r2SCAN+rVV10 gives lithium gadolinium telluride (LiGdTe2) [R-3m, rhombohedral] a mean Bader charge (Li) of 0.91 e, a mean Bader charge (Gd) of 1.75 e and a mean Bader charge (Te) of -1.33 e. r²SCAN predicts that ZrPd6Au [P4/mmm] has a mean Bader charge (Zr) of 1.84 e, a mean Bader charge (Pd) of -0.27 e and a mean Bader charge (Au) of -0.20 e. r²SCAN predicts that La2Zn3In3 intermetallic [Pmmm, orthorhombic] has a mean Bader charge (La) of 1.24 e, a mean Bader charge (Zn) of -0.42 e and a mean Bader charge (In) of -0.41 e. r²SCAN gives CoRhGe2 [Pmc21] a mean Bader charge (Co) of -0.03 e, a mean Bader charge (Rh) of -0.42 e and a mean Bader charge (Ge) of 0.22 e. r2SCAN+rVV10 predicts that In2GaBi2 [Ibam] has a mean Bader charge (In) of 0.15 e, a mean Bader charge (Ga) of -0.10 e and a mean Bader charge (Bi) of -0.11 e. r²SCAN predicts that HfFeIrIn [F-43m] has a mean Bader charge (Hf) of 1.60 e, a mean Bader charge (Fe) of -0.12 e, a mean Bader charge (Ir) of -1.80 e and a mean Bader charge (In) of 0.32 e. r2SCAN+rVV10 predicts that C5H5CuN3O5 [Pnma, orthorhombic] has a mean Bader charge (Cu) of 1.21 e, a mean Bader charge (C) of 0.78 e, a mean Bader charge (O) of -0.84 e, a mean Bader charge (N) of -0.58 e and a mean Bader charge (H) of 0.16 e. r²SCAN predicts that terbium molybdenum silicide (Tb2Mo3Si4) [P21/c, monoclinic] has a mean Bader charge (Tb) of 1.41 e, a mean Bader charge (Mo) of 0.21 e and a mean Bader charge (Si) of -0.86 e. r²SCAN gives Zr4Ni2Ga5 intermetallic [P2/m, monoclinic] a mean Bader charge (Zr) of 1.40 e, a mean Bader charge (Ni) of -1.16 e and a mean Bader charge (Ga) of -0.66 e. r²SCAN predicts that copper indium sulfide (Cu2InS3) [Fdd2, orthorhombic] has a mean Bader charge (Cu) of 0.60 e, a mean Bader charge (In) of 1.31 e and a mean Bader charge (S) of -0.84 e. r²SCAN gives uranium nickel silicide (UNi2Si2) [I4/mmm, tetragonal] a mean Bader charge (U) of 1.61 e, a mean Bader charge (Ni) of -0.59 e and a mean Bader charge (Si) of -0.21 e. r²SCAN gives nickel rhodium boride (NiRh2B) [Pnma, orthorhombic] a mean Bader charge (Ni) of 0.26 e, a mean Bader charge (Rh) of -0.13 e and a mean Bader charge (B) of 0.00 e. r²SCAN gives copper nickel selenide (Cu3NiSe4) [I-42m, tetragonal] a mean Bader charge (Cu) of 0.49 e, a mean Bader charge (Ni) of 0.53 e and a mean Bader charge (Se) of -0.50 e. r²SCAN predicts that CrFe6Ge [P4/mmm] has a mean Bader charge (Cr) of 0.55 e, a mean Bader charge (Fe) of -0.03 e and a mean Bader charge (Ge) of -0.38 e. r²SCAN gives iron chromium selenide (FeCr2Se4) [C2/m, monoclinic] a mean Bader charge (Fe) of 1.03 e, a mean Bader charge (Cr) of 1.24 e and a mean Bader charge (Se) of -0.88 e. r²SCAN predicts that YPd4Pt intermetallic [C2/m, monoclinic] has a mean Bader charge (Y) of 1.75 e, a mean Bader charge (Pd) of -0.30 e and a mean Bader charge (Pt) of -0.56 e.